DFT results

| Crystal | Space group | Case | Functional | Remark | Result |
|---|---|---|---|---|---|
| tetragonal Ag2KSbSe4 | I-42m | (100) slab, thickness t = 7.0 Å | r2SCAN+D4 | - | electron affinity (EA) 3.9 eV |
| trigonal Co2CdF6 | P-31m | - | DFT-PBEsol | doubtful: the gap is so narrow that the bands may be inverted | hole effective mass (harmonic mean over directions) 4.853 mₑ |
| MnS2 | - | neutral manganese vacancy defect in a sheet, 36 atoms per supercell | DFT-HSE06 | - | calculated width of the largest electronic gap close to EF 0.244 eV; calculated energy gap between occupied and unoccupied states 0.130 eV; total magnetization of the cell 29 μB; maximum local spin moment 3.449 μB |
| cubic Al2Rh6B | Fm-3m | (111) slab, thickness t = 18.0 Å | DFT-HSE06 | - | calculated band gap 0.0 eV |
| enargite-type Cu3SbS4 | - | - | DFT-HSE06 | - | density of electronic states g(E) within roughly 0.4 eV on either side of the Fermi level 0.006 states/eV per atom |
| monoclinic SnCSi8 | Cm | - | PET-MAD-S 1.6 (machine-learned potential) | - | mean atomic volume 19 Å³ per atom |
| hexagonal Co3MoNb3 | P6mm | - | DFT-PBEsol | - | bulk modulus 241 GPa |
| GaAl2C | P63/mmc | (10-10) surface, 5.3 Å film | GAM | - | density of electronic states g(E) within roughly 0.2 eV on either side of the Fermi level 0.390 states/eV per atom |
| monoclinic In4PAsBiSb | Pm | - | PET-OMAD-S (machine-learned potential) | - | bulk modulus 46 GPa |
| orthorhombic Al2GeO5 | Cmcm | (001) slab, thickness t = 9.4 Å | WC | - | electron affinity (EA) 4.0 eV |
| monoclinic GaTe | C2/m | In substituting for Te (site 3 of 3), 1 in 18 | rVV10 | - | energy of substitution 1.9 eV |
| orthorhombic Al3GaIn3As7 | Imm2 | neutral arsenic vacancy defect (site 3 of 7), 28-site supercell, all Δμ = 0 relative to the elemental phases | DFT-HSE06 | doubtful: it includes the strain energy of another functional's geometry | E_f 3.3 eV |
| tetragonal Ga2In2Mg | P4/mbm | mercury substitutional on indium, 1/12 substitution | AM05 | doubtful: it includes the strain energy of another functional's geometry | energy of substitution -0.3 eV |
| monoclinic Ni5Pd3PtFe3 | Pm | neutral antisite iron on the palladium sublattice (next to 4 Fe, 3 Ni, 3 Pd and 2 Pt), 24 atoms per supercell | DFT-r2SCAN | - | mean outward relaxation of the nearest neighbours around the defect -0.029 Å; maximum host-atom displacement 0.064 Å |
| AlIn3As4 | P-43m | Ge substituting for As, 1 in 16 | DFT-PBEsol | - | calculated energy gap between occupied and unoccupied states 0.000 eV |
| cubic CrCaNaH6 | F-43m | neutral calcium vacancy defect, 36-site supercell, all Δμ = 0 relative to the elemental phases | DFT-r2SCAN | - | E_f 6.7 eV |
| monoclinic Y2OS2 | P21/c | (001) slab, thickness t = 13.4 Å | DFT-HSE06 | - | mean nearest-neighbour (NN) spacing 2.397 Å; height difference between the highest and lowest nuclei in the film 13.05 Å; minimum atomic pair distance r_min 2.146 Å |
| orthorhombic BiCuCa | Pnma | (010) slab, thickness t = 11.5 Å | DFT-r2SCAN | - | calculated lowest direct band-gap energy E_dir 0.177 eV |
| Ca6Sn2NS | Fm-3m | Sr substituting for Ca, 1 in 18 | DFT-r2SCAN | - | unit-cell parameter a 10.22 Å; average distance from the dopant site to its 2 nearest neighbors 2.688 Å; atomic volume change ΔΩ/Ω0 1.239 % |
| cubic IrBa2O6 | Fm-3m | - | DFT-PBEsol | - | mean atomic volume 15 Å³ per atom |
| tetragonal Al3Mn4Ta | P4/mmm | (110) slab, thickness t = 4.2 Å | DFT-PBEsol | doubtful | density of electronic states g(E) within roughly 0.2 eV on either side of the Fermi level 0.907 states/eV per atom; spin polarization ratio near the Fermi energy -36.38 % |
| monoclinic AlInScN3 | C2/c | (010) slab, thickness t = 14.0 Å | rev-vdW-DF2 | - | calculated band gap 0.0 eV |
| tetragonal Co8Cr | I4/mmm | rhodium substitutional on cobalt (next to 11 Co and 1 Cr), 1/24 substitution | DFT-PBEsol | doubtful | density of electronic states g(E) within roughly 0.4 eV on either side of the Fermi level 1.274 states/eV per atom; spin polarization ratio near the Fermi energy -42.68 %; total magnetization of the cell 25.24 μB; maximum local spin moment 1.603 μB |
| cubic Ni2GeO4 | Fd-3m | chromium substitutional on nickel, 1/8 substitution | r2SCAN+rVV10 | doubtful: the moment doesn't fit the electron count, so bands are partly filled on this k-mesh | total magnetization of the cell 16.48 μB; maximum local spin moment 2.713 μB |
| tetragonal ordered Hf0.5Ti0.5VGe | I4mm | magnesium substitutional on titanium, 1/5 substitution | DFT-r2SCAN | - | unit-cell parameter a 3.672 Å; unit cell dimension c 14.16 Å; average distance from the dopant site to its 5 nearest neighbors 2.745 Å; atomic volume change ΔΩ/Ω0 0.988 % |
| orthorhombic BiCa2Na3O6 | Fddd | - | DFT-r2SCAN | - | E_form -2.2 eV per atom |
| SnPd2Er | - | (110) slab, thickness ~9 Å, Li replacing the outermost Er atoms | DFT-PBEsol | - | mean nearest-neighbour (NN) spacing 2.663 Å; out-of-plane distance between the outermost atoms 7.782 Å; nearest-neighbour separation between a substitutional atom and the host film 2.586 Å |
| TaTe2H | R3m | neutral Te vacancy (site 1 of 2), 28-atom cell, from the pure elements | PET-OMat-S+D3(BJ) (machine-learned potential) | - | E_f 2.3 eV |
| monoclinic HgSn2Pb2S5 | Cm | (010) slab, thickness t = 6.2 Å | DFT (LDA) | - | calculated lowest direct band-gap energy E_dir 0.928 eV |
| orthorhombic Cu2Fe3Ni3 | Cmmm | - | DFT-PBEsol | - | net magnetic moment μ 1.2 μB/atom |
| tetragonal Ni2RhHf | P4/mmm | - | r2SCAN+rVV10 | - | density of electronic states g(E) within roughly 0.4 eV on either side of the Fermi level 0.536 states/eV per atom; spin polarization ratio near the Fermi energy -47.55 %; maximum local spin moment 0.340 μB |
| tetragonal AuPd2Y2 | P4/mbm | - | DFT-r2SCAN | doubtful | density of electronic states g(E) within roughly 0.2 eV on either side of the Fermi level 0.520 states/eV per atom |